Calculated properties

Q: What does ωB97X-D3(BJ) give for the gas-phase reaction Al(CH3CH(CH3)O)(CH3)2 + B(OH)(OSiH3)2 → Al(OB(OSiH3)2)(CH3)2 + CH3CH(CH3)OH (second reactant: a molecular model of boron's hydroxyl; surface modeled: silica) (remark: the new group bends back onto the metal, which a surface may not allow)?
A: The Al–O internuclear separation for the new bond in the first-listed product is 1.73 Å, the Mayer's bond order for the new aluminum-oxygen bond in the first-listed product is 1.00 and the first product's Hirshfeld charge on aluminum is 0.57 e.

Q: What does B3LYP-D4/C-PCM give for the second transition state in the aqueous cleavage of the Al-O bond of Al(OH)F(H2O)-OAl(OH)2(H2O) (a cluster model of Al2O3) by H2O2 (keeping its O-O bond) (3 further explicit waters, etchant at 1 mol/L, a path on which the metal first binds the new group; at this point: 3 H transfers)?
A: The aluminum–oxygen separation along the bond to the leaving group is 1.925 Å and the unsigned wavenumber of the imaginary mode is 783 cm^-1.

Task: estimate the B3LYP-D4/C-PCM result for the second intermediate in the aqueous cleavage of the Al-O bond of Al(OH)2(H2O)-OSi(OH)3 (a cluster model of a silicate of Al) by oxalic acid (3 further explicit waters, etchant at 1 mol/L, a path on which the metal first binds the new group; at this point: with the bond whole and a new group other than water on the metal).
Answer: aluminum–oxygen separation along the bond to the leaving group 1.791 Å

Task: estimate the B3LYP-D4/C-PCM result for the first transition state in the aqueous cleavage of the Al-O bond of Al(OH)2(H2O)-OSi(OH)3 (a cluster model of a silicate of Al) by HF with H3O⁺ (3 further explicit waters, etchant at 1 mol/L, its parts already together, a path on which the metal first binds the new group; at this point: Al-F forms and H transfer).
Answer: aluminum–oxygen separation along the bond to the leaving group 1.721 Å, unsigned wavenumber of the imaginary mode 79 cm^-1, r(Al–F, forming) 2.506 Å and attack angle relative to the bond to the leaving group 83 degrees

Task: estimate the B3LYP-D4/C-PCM result for the transition state in the aqueous cleavage of the Al-O bond of Al(OH)F(H2O)-OAl(OH)2(H2O) (a cluster model of Al2O3) by water (3 further explicit waters, in pure water, hydrolysis; at this point: Al-O breaks and H transfer).
Answer: aluminum–oxygen separation along the bond to the leaving group 2.666 Å and unsigned wavenumber of the imaginary mode 89 cm^-1

Task: estimate the ωB97X-D3(BJ) result for the reactant complex of the gas-phase ligand exchange Ir(acac)(CO)2 + Al(CH3)3 → Ir(CH3)(CO)2 + Al(acac)(CH3)2 (singlet; acac: acetylacetonate).
Answer: aluminum–oxygen distance for the bond that the reaction forms 2.04 Å and Mayer bond order for the aluminum–oxygen bond established in the course of the reaction 0.34

Task: estimate the ωB97X-D3(BJ) result for a ligand-exchange intermediate for Nb(CH<sub>3</sub>O)<sub>5</sub>(g) + AlH<sub>3</sub>(g) → NbH(CH<sub>3</sub>O)<sub>4</sub>(g) + AlH<sub>2</sub>(CH<sub>3</sub>O)(g) (on the singlet surface, new bonds made with the old ones still present).
Answer: aluminum–oxygen distance for the bond that the reaction forms 1.82 Å and Mayer bond order for the aluminum–oxygen bond established in the course of the reaction 0.68

Q: What does ωB97X-D3(BJ) give for the gas-phase reaction Al(CH3CH(CH3)O)(CH3)2 + Si(O)(OSiH3)2 → Al(OSi(OSiH3)2(OCH(CH3)2))(CH3)2 (second reactant: a molecular model of a silanone, which is an Si=O; surface modeled: silica) (remark: the new group bends back onto the metal, which a surface may not allow)?
A: The Al–O distance in the product (broken bond) is 4.06 Å, the product Mayer bond order for the broken aluminum–oxygen bond is 0.00, the length of the new aluminum–oxygen bond in the reaction product is 1.72 Å, the BO_Mayer(Al–O) of the new bond in the product is 1.01, the length of the new silicon–oxygen bond in the reaction product is 1.63 Å and the BO_Mayer(Si–O) of the new bond in the product is 1.22.

Q: What does B3LYP-D4/C-PCM give for the second intermediate in the aqueous cleavage of the Al-O bond of Al(OH)2(H2O)-OSi(OH)3 (a cluster model of a silicate of Al) by NH3 (3 further explicit waters, etchant at 1 mol/L, a path on which the metal first binds the new group; at this point: with the bond whole and a new group other than water on the metal)?
A: The aluminum–oxygen separation along the bond to the leaving group is 2.049 Å, the d(Al–N) of the new bond is 2.046 Å and the angle between the newly bound group and the leaving group at the reaction center is 178 degrees.

Q: What does ωB97X-D3(BJ) give for the gas-phase Si(OCH<sub>3</sub>)<sub>4</sub>···Al(CH<sub>3</sub>)<sub>3</sub> adduct formed prior to ligand exchange to Si(CH<sub>3</sub>)(OCH<sub>3</sub>)<sub>3</sub> and Al(CH<sub>3</sub>O)(CH<sub>3</sub>)<sub>2</sub> (singlet state)?
A: The aluminum–oxygen distance for the bond that the reaction forms is 2.02 Å and the Mayer bond order for the aluminum–oxygen bond established in the course of the reaction is 0.38.

Task: estimate the B3LYP-D4/C-PCM result for aqueous [Al(OH)(H2O)4-OH2]²⁺ (pre-attack state, target bond denoted by the dash) (remark: continuum solvation is poor at so high a charge).
Answer: aluminum–oxygen separation along the bond to the leaving group 1.950 Å

Task: estimate the ωB97X-D3(BJ) result for the reactant complex of the gas-phase ligand exchange Ir(acac)(cod) + AlH3 → IrH(cod) + AlH2(acac) (singlet; acac: acetylacetonate, cod: 1,5-cyclooctadiene).
Answer: aluminum–oxygen distance for the bond that the reaction forms 3.16 Å and Mayer bond order for the aluminum–oxygen bond established in the course of the reaction 0.00